Simulation summary

DFT-PBEsol run on Fe2PtNi [P3m1], on the lattice of Ru2PtNi finished: average nearest-neighbour interatomic distance = 2.558 Å, ⟨d⟩ from the Fe site to its 12 NNs = 2.642 Å
DFT-PBEsol run on ordered LiTa0.5Nb0.5O3 [R3, no. 146], +1.6% biaxial (0001) strain at constant perpendicular cell length finished: average nearest-neighbour interatomic distance = 1.941 Å, shortest center-to-vertex distance in the Li coordination polyhedron = 2.094 Å, longest Li–neighbour distance in the first coordination sphere = 2.292 Å
DFT-PBEsol run on CoAlY2O6 [P-6m2, no. 187], at the lattice parameters of Y2MnCoO6 finished: average nearest-neighbour interatomic distance = 1.947 Å, ⟨d⟩ from the Al site to its 5 NNs = 1.936 Å
DFT-PBE run on NiHI [P6_3/mmc, no. 194], at the lattice parameters of VHI finished: average nearest-neighbour interatomic distance = 2.116 Å, ⟨d⟩ from the Ni site to its 2 NNs = 1.787 Å
rev-vdW-DF2 run on ordered ZnGe1.5Sn1.5O4 [P4mm, no. 99], at the lattice parameters of Zn2Cd3Sn3O8 finished: average nearest-neighbour interatomic distance = 2.155 Å, ⟨d⟩ from the Ge site to its 4 NNs = 2.193 Å
DFT-PBE run on ZrWTe4, free-standing 2D crystal finished: average nearest-neighbour interatomic distance = 2.790 Å, thickness between the outermost atoms = 3.878 Å, lattice parameter a = 3.696 Å, b = 6.450 Å, ⟨d⟩ from the Zr site to its 6 NNs = 2.892 Å
DFT-PBE run on TiSnS4, sheet finished: average nearest-neighbour interatomic distance = 2.485 Å, thickness between the outermost atoms = 2.905 Å, lattice parameter a = 3.549 Å, b = 6.295 Å, ⟨d⟩ from the Ti site to its 6 NNs = 2.470 Å
PBE+D3(BJ) run on NbMoSe2S2 [P3m1], -1.5% uniaxial strain along [1-100], other dimensions held finished: average nearest-neighbour interatomic distance = 2.464 Å, shortest center-to-vertex distance in the Mo coordination polyhedron = 2.405 Å, longest Mo–neighbour distance in the first coordination sphere = 2.537 Å